Computed values

Calculations on the (101) facet of BiS2 (P21) (terminated by S over Bi) with r2SCAN+rVV10 yield a scalar surface stress ½ Tr f (positive if tensile) of 0.3 N/m.